Relaxed structures from a DFT study of these cases:
- a Si dangling bond (backed by three O) with B in place of the Si near the interface of nitrided SiO2 on Si(001)
- a Si dangling bond (backed by three O) near the interface of nitrided SiO2 on Si(001)

They can include metastable forms and reference structures, such as a clean host or a free molecule. Learned potentials proposed many of the starting structures, and made any amorphous part.

A periodic cell (BH4N9O79Si168), relaxed in r2SCAN:
261
Lattice="12.1738 0 0 0 12.1738 0 0.1774 0.0424 29.7856" pbc="T T T"
O 0.763 5.763 0.119
O 4.864 9.856 0.151
Si 1.623 0.29 0.349
O 7.226 2.57 0.289
Si 10.699 11.72 0.296
Si 8.77 3.038 0.533
Si 4.046 5.382 0.544
O 1.3 3.404 0.624
Si 10.772 7.861 0.57
Si 6.368 10.366 0.584
Si 5.79 1.904 0.655
Si 8.498 6.995 0.726
Si 3.417 9.289 0.711
Si 0.085 6.333 1.544
Si 9.799 1.252 1.714
Si 1.42 2.206 1.735
Si 10.95 9.87 1.77
Si 4.864 3.659 1.892
Si 8.616 4.955 1.869
Si 3.76 7.295 1.86
Si 7.351 8.646 1.89
Si 6.112 0.029 1.992
Si 2.426 10.944 1.96
Si 11.648 1.838 3.087
Si 10.563 5.436 3.078
Si 1.844 6.756 3.113
Si 8.034 0.616 3.206
Si 3.086 2.97 3.242
Si 6.745 4.32 3.189
Si 5.559 7.922 3.232
Si 9.175 9.287 3.224
Si 0.594 10.304 3.226
Si 4.248 11.643 3.294
Si 9.859 7.328 4.433
Si 0.036 0.024 4.521
Si 7.383 2.473 4.528
Si 11.057 3.646 4.513
Si 2.433 4.884 4.479
Si 6.15 6.106 4.59
Si 1.251 8.509 4.575
Si 4.899 9.76 4.566
Si 8.585 11.025 4.648
Si 3.705 1.247 4.684
Si 1.837 0.621 5.948
Si 5.577 1.863 5.947
Si 9.209 3.08 5.887
Si 0.663 4.278 5.907
Si 4.272 5.49 5.877
Si 8.027 6.725 5.862
Si 11.602 7.919 5.912
Si 3.085 9.136 5.923
Si 6.727 10.381 5.934
Si 10.431 11.614 5.956
Si 6.141 0.024 7.306
Si 9.803 1.269 7.286
Si 1.26 2.47 7.29
Si 4.916 3.693 7.276
Si 8.6 4.911 7.259
Si 0.044 6.102 7.275
Si 3.69 7.304 7.276
Si 7.374 8.535 7.254
Si 11.018 9.753 7.284
Si 2.47 10.959 7.287
Si 7.981 0.632 8.64
Si 3.091 3.072 8.648
Si 6.75 4.319 8.624
Si 10.405 5.518 8.649
Si 5.534 7.919 8.62
Si 9.181 9.153 8.639
Si 4.298 11.583 8.643
Si 11.616 1.872 8.658
Si 1.867 6.709 8.651
Si 0.665 10.34 8.661
Si 12.23 0.016 9.984
Si 3.68 1.235 9.996
Si 7.362 2.473 9.966
Si 11.024 3.707 10.009
Si 2.501 4.903 10.03
Si 6.146 6.128 10.026
Si 9.783 7.337 10.024
Si 1.255 8.516 10.041
Si 4.898 9.739 9.993
Si 8.573 10.973 10.003
Si 5.525 1.859 11.306
Si 9.184 3.1 11.329
Si 6.726 10.351 11.34
Si 10.417 11.576 11.342
Si 1.863 0.61 11.373
Si 0.675 4.289 11.387
Si 4.32 5.547 11.412
Si 7.967 6.727 11.406
Si 11.594 7.934 11.414
Si 3.079 9.132 11.4
Si 9.827 1.267 12.631
Si 6.078 12.19 12.646
Si 1.298 2.447 12.727
Si 4.979 3.681 12.69
Si 8.579 4.879 12.755
Si 12.211 6.095 12.766
Si 3.702 7.364 12.839
Si 7.335 8.559 12.758
Si 10.988 9.784 12.768
Si 2.415 10.945 12.76
Si 7.954 0.667 13.873
Si 3.179 3.06 14.028
Si 11.629 1.827 14.058
Si 6.763 4.26 14.127
Si 10.408 5.422 14.139
Si 9.152 9.194 14.114
Si 4.263 11.565 14.05
Si 1.818 6.738 14.161
Si 5.559 7.986 14.21
Si 0.599 10.362 14.206
Si 8.517 11.14 15.334
Si 3.741 1.233 15.395
Si 7.399 2.368 15.38
Si 2.518 4.845 15.382
Si 9.788 7.299 15.387
Si 12.16 0.057 15.541
Si 11.025 3.576 15.519
Si 6.155 6.056 15.515
Si 1.162 8.528 15.614
Si 4.95 9.891 15.568
Si 5.74 1.294 16.643
Si 1.838 0.923 16.741
Si 9.344 2.425 16.714
Si 0.872 3.879 16.724
Si 7.929 6.99 16.729
Si 6.605 11.236 16.724
Si 10.098 12.18 16.736
Si 4.163 5.822 16.752
Si 3.172 8.893 16.812
Si 11.361 8.082 16.918
O 3.694 7.36 17.043
O 7.261 8.509 17.029
H 10.764 9.446 16.957
O 1.375 2.411 17.294
H 5.568 1.861 18.008
O 0.734 4.908 17.982
O 2.279 12.139 18
O 8.983 3.229 18.148
O 4.223 5.175 18.256
N 9.943 11.349 18.293
O 0.377 10.432 18.424
N 7.169 10.813 18.392
Si 7.03 9.106 18.537
N 2.989 9.491 18.452
Si 1.921 10.786 18.822
Si 8.395 6.686 19.023
O 5.55 8.724 19.024
Si 8.452 11.681 19.142
O 8.165 1.109 19.332
Si 11.163 7.471 19.287
Si 11.166 10.557 19.261
O 8.109 8.276 19.443
O 7.114 5.833 19.506
Si 8.357 2.711 19.559
Si 0.832 5.233 19.562
Si 4.056 8.749 19.614
N 9.924 6.202 19.697
Si 3.799 5.607 19.769
O 0.406 6.797 19.76
O 6.895 3.31 19.977
O 3.688 7.21 19.97
O 2.331 4.992 20.113
N 10.903 9.003 20.126
O 11.87 4.339 20.294
O 1.948 11.049 20.412
O 11.338 11.677 20.439
Si 6.543 4.782 20.583
Si 10.358 4.8 20.721
O 4.943 4.965 20.73
O 8.742 11.182 20.665
N 9.388 3.305 20.837
O 4.043 9.645 20.971
Si 10.086 11.681 21.468
Si 2.896 10.584 21.632
O 7.37 5.144 21.938
Si 10.665 9.003 21.879
O 9.895 0.918 22.129
Si 9.334 2.405 22.35
O 10.509 5.364 22.253
O 3.442 11.946 22.3
O 9.368 8.183 22.414
O 10.436 10.497 22.483
O 11.986 8.448 22.635
O 2.128 9.695 22.725
O 5.837 0.485 23.029
O 7.875 2.184 23.065
O 10.39 3.047 23.375
Si 7.147 5.778 23.414
Si 4.308 0.306 23.538
Si 11.015 4.525 23.548
O 5.541 5.743 23.522
B 8.52 8.341 23.483
O 0.452 4.472 23.609
Si 0.936 9.092 23.611
O 7.641 7.301 23.702
Si 7.004 1.129 23.959
O 2.966 5.229 23.975
O 3.876 1.761 24.136
O 8.508 9.441 24.318
O 7.896 12.06 24.447
O 7.832 4.797 24.506
Si 4.432 5.446 24.632
O 1.47 7.906 24.568
O 0.382 10.258 24.569
Si 1.629 4.658 24.693
O 4.172 11.379 24.72
O 10.396 5.09 24.928
Si 8.744 10.856 25.105
O 10.278 11.386 25.09
O 6.215 1.841 25.231
Si 4.679 2.43 25.407
O 4.779 4.05 25.387
O 1.932 3.308 25.52
Si 8.995 4.648 25.63
O 4.461 6.742 25.599
Si 11.664 10.889 25.743
O 1.165 5.665 25.85
Si 0.917 7.232 25.932
O 5.336 9.362 25.887
O 11.507 7.441 26.144
Si 4.354 10.643 26.132
O 9.078 3.139 26.214
Si 5.233 7.848 26.499
O 0.347 12.043 26.471
O 2.963 10.021 26.707
O 8.337 10.705 26.666
O 6.708 7.34 26.828
N 3.812 2.054 26.875
O 8.688 5.624 26.858
O 11.283 9.854 26.92
Si 2.321 2.933 27.049
O 1.666 7.812 27.228
O 9.215 8.168 27.16
O 4.859 11.74 27.232
Si 10.811 8.364 27.272
O 10.818 1.504 27.457
Si 9.402 2.257 27.545
Si 8.14 7.003 27.464
H 7.28 1.312 27.636
Si 12.257 0.847 27.736
O 1.18 2.012 27.686
Si 2.839 8.766 27.737
N 8.242 1.024 27.766
O 4.268 7.987 27.798
Si 4.222 0.844 28.028
O 2.36 4.236 28.037
Si 8.443 11.526 28.065
O 9.525 3.296 28.803
O 11.308 8.006 28.755
O 9.867 11.335 28.849
O 2.951 0.418 28.945
O 5.353 1.467 29
O 7.964 6.821 29.045
O 7.303 10.852 29
H 5.133 5.625 29.171
O 2.533 9.221 29.244
N 0.219 0.114 29.322
Si 2.108 4.694 29.591

A periodic cell (BH4N9O79Si168), relaxed in HSE06:
261
Lattice="12.1738 0 0 0 12.1738 0 0.1774 0.0424 29.7856" pbc="T T T"
O 0.753 5.746 0.152
O 4.878 9.841 0.173
O 7.225 2.566 0.321
Si 10.702 11.731 0.306
Si 1.62 0.295 0.359
Si 8.767 3.038 0.554
Si 4.033 5.374 0.572
Si 10.775 7.864 0.597
Si 6.377 10.364 0.6
Si 5.788 1.903 0.673
O 1.297 3.392 0.65
Si 8.508 6.989 0.748
Si 3.429 9.28 0.721
Si 0.082 6.33 1.568
Si 9.801 1.254 1.733
Si 1.417 2.198 1.761
Si 10.949 9.878 1.784
Si 4.864 3.656 1.913
Si 8.617 4.951 1.892
Si 3.758 7.291 1.88
Si 7.354 8.643 1.903
Si 6.11 0.027 2.006
Si 2.428 10.939 1.96
Si 11.646 1.837 3.107
Si 10.563 5.435 3.095
Si 1.843 6.757 3.132
Si 8.034 0.613 3.217
Si 6.744 4.319 3.206
Si 5.561 7.919 3.244
Si 9.176 9.287 3.235
Si 0.597 10.303 3.234
Si 3.086 2.966 3.259
Si 4.244 11.64 3.303
Si 9.859 7.328 4.441
Si 0.037 0.02 4.531
Si 7.383 2.469 4.538
Si 11.059 3.645 4.528
Si 2.434 4.882 4.49
Si 6.151 6.105 4.603
Si 1.25 8.511 4.586
Si 4.899 9.758 4.572
Si 3.705 1.242 4.696
Si 8.585 11.024 4.659
Si 9.209 3.078 5.895
Si 0.665 4.276 5.917
Si 4.272 5.488 5.885
Si 8.029 6.725 5.869
Si 11.601 7.919 5.919
Si 3.086 9.134 5.93
Si 6.726 10.379 5.94
Si 1.837 0.617 5.957
Si 5.578 1.859 5.955
Si 10.431 11.611 5.963
Si 6.142 0.021 7.311
Si 9.805 1.267 7.29
Si 1.262 2.467 7.296
Si 4.917 3.691 7.28
Si 8.6 4.91 7.264
Si 0.046 6.101 7.279
Si 3.69 7.302 7.28
Si 7.374 8.534 7.257
Si 11.018 9.751 7.29
Si 2.472 10.955 7.292
Si 7.983 0.629 8.64
Si 6.751 4.317 8.625
Si 10.406 5.516 8.649
Si 5.536 7.916 8.621
Si 9.181 9.15 8.639
Si 4.299 11.581 8.645
Si 11.618 1.87 8.66
Si 3.093 3.07 8.65
Si 1.868 6.707 8.652
Si 0.667 10.336 8.662
Si 0.059 0.013 9.982
Si 3.682 1.232 9.995
Si 7.364 2.471 9.963
Si 11.026 3.706 10.008
Si 2.503 4.901 10.029
Si 6.146 6.125 10.025
Si 9.784 7.334 10.022
Si 1.256 8.513 10.039
Si 4.899 9.736 9.991
Si 8.574 10.97 10
Si 5.528 1.857 11.302
Si 9.186 3.1 11.324
Si 6.728 10.349 11.334
Si 10.419 11.572 11.335
Si 1.866 0.606 11.369
Si 0.677 4.288 11.385
Si 4.321 5.545 11.41
Si 7.968 6.724 11.402
Si 11.594 7.931 11.408
Si 3.081 9.128 11.395
Si 9.829 1.264 12.618
Si 6.08 12.187 12.639
Si 1.302 2.445 12.719
Si 4.982 3.679 12.683
Si 8.581 4.877 12.75
Si 7.336 8.558 12.748
Si 12.21 6.094 12.761
Si 3.702 7.362 12.832
Si 10.991 9.78 12.758
Si 2.417 10.941 12.752
Si 7.959 0.664 13.86
Si 11.63 1.823 14.041
Si 3.183 3.056 14.018
Si 4.265 11.559 14.039
Si 6.766 4.256 14.119
Si 10.408 5.422 14.134
Si 9.156 9.191 14.1
Si 1.817 6.738 14.152
Si 5.561 7.984 14.199
Si 0.6 10.357 14.195
Si 8.526 11.137 15.316
Si 3.743 1.225 15.381
Si 7.403 2.361 15.365
Si 2.518 4.843 15.367
Si 9.788 7.302 15.38
Si 12.163 0.056 15.522
Si 11.027 3.567 15.501
Si 6.158 6.057 15.501
Si 1.162 8.528 15.606
Si 4.954 9.886 15.555
Si 5.745 1.28 16.618
Si 1.839 0.917 16.725
Si 9.348 2.412 16.697
Si 0.872 3.87 16.706
Si 4.163 5.825 16.731
Si 7.926 6.994 16.72
Si 6.616 11.226 16.698
Si 10.104 12.179 16.717
Si 3.175 8.895 16.802
Si 11.357 8.097 16.908
H 10.766 9.465 16.937
O 3.697 7.363 17.016
O 7.245 8.505 17.021
O 1.377 2.404 17.27
H 5.571 1.845 17.983
O 0.728 4.894 17.963
O 2.271 12.131 17.983
O 8.996 3.215 18.13
O 4.221 5.179 18.231
N 9.954 11.354 18.275
N 2.993 9.491 18.443
O 0.383 10.417 18.427
N 7.182 10.815 18.365
Si 7.03 9.111 18.525
Si 1.924 10.785 18.816
Si 8.396 6.689 19.012
O 5.552 8.753 19.029
Si 8.461 11.686 19.116
Si 11.166 10.552 19.249
O 8.172 1.111 19.311
Si 11.157 7.473 19.275
O 8.104 8.274 19.426
Si 8.364 2.711 19.541
Si 0.829 5.233 19.537
O 7.125 5.829 19.496
Si 4.056 8.752 19.608
Si 3.802 5.607 19.744
N 9.925 6.206 19.686
O 0.401 6.795 19.728
O 3.702 7.208 19.946
O 6.904 3.311 19.958
O 2.33 5.001 20.084
N 10.893 9.002 20.118
O 11.87 4.344 20.273
O 1.965 11.06 20.402
O 11.343 11.672 20.424
Si 6.546 4.779 20.567
O 8.748 11.187 20.637
Si 10.362 4.802 20.71
O 4.945 4.959 20.699
N 9.387 3.312 20.823
O 4.027 9.629 20.974
Si 10.086 11.686 21.442
Si 2.89 10.58 21.631
O 7.357 5.142 21.93
Si 10.65 9.013 21.87
O 9.897 0.926 22.092
O 10.524 5.353 22.244
Si 9.335 2.405 22.334
O 3.445 11.929 22.313
O 9.355 8.203 22.417
O 10.422 10.509 22.464
O 11.968 8.466 22.631
O 2.107 9.699 22.718
O 5.834 0.488 23.029
O 7.883 2.173 23.059
O 10.395 3.039 23.358
Si 7.139 5.785 23.401
Si 4.311 0.296 23.547
Si 11.019 4.514 23.541
O 5.536 5.738 23.512
B 8.499 8.353 23.477
O 0.454 4.464 23.622
Si 0.916 9.106 23.609
O 7.622 7.312 23.676
Si 7.001 1.131 23.955
O 2.965 5.245 23.986
O 3.869 1.744 24.15
O 8.481 9.444 24.32
O 7.835 4.817 24.497
O 7.883 12.061 24.455
Si 4.437 5.447 24.63
O 1.433 7.92 24.573
O 0.373 10.277 24.566
Si 1.631 4.667 24.701
O 4.191 11.371 24.731
O 10.392 5.076 24.917
Si 8.726 10.854 25.112
O 10.261 11.369 25.09
O 6.211 1.847 25.221
Si 4.675 2.43 25.407
O 4.777 4.047 25.376
O 1.945 3.326 25.535
Si 8.991 4.656 25.626
O 4.495 6.74 25.597
Si 11.649 10.887 25.746
O 1.167 5.678 25.851
Si 0.905 7.24 25.941
O 5.341 9.365 25.914
Si 4.36 10.646 26.148
O 9.068 3.157 26.232
O 11.498 7.423 26.182
Si 5.241 7.848 26.513
O 0.314 12.045 26.482
O 2.973 10.023 26.721
O 8.33 10.719 26.677
O 8.687 5.641 26.845
N 3.818 2.068 26.885
O 6.71 7.353 26.871
O 11.282 9.843 26.916
Si 2.324 2.938 27.06
O 1.662 7.827 27.227
O 9.215 8.172 27.19
O 4.846 11.752 27.245
Si 10.81 8.363 27.297
O 10.82 1.535 27.474
Si 8.146 7.004 27.486
H 7.286 1.318 27.633
Si 9.399 2.273 27.559
Si 12.249 0.856 27.744
O 1.184 2.004 27.673
Si 2.842 8.765 27.742
N 8.246 1.035 27.775
O 4.26 7.971 27.797
Si 4.22 0.859 28.042
O 2.351 4.226 28.066
Si 8.446 11.537 28.077
O 9.513 3.301 28.824
O 11.303 8.025 28.784
O 9.871 11.354 28.859
O 2.951 0.444 28.964
O 5.348 1.477 29.018
O 7.319 10.861 29.025
O 7.992 6.797 29.065
H 5.116 5.621 29.197
N 0.218 0.129 29.331
O 2.55 9.213 29.252
Si 2.097 4.682 29.619
